Simulation summary

At the HSE level, Zn3Mg2STe4 in R3m, #160 shows a volume of 28.8 Å³ per atom.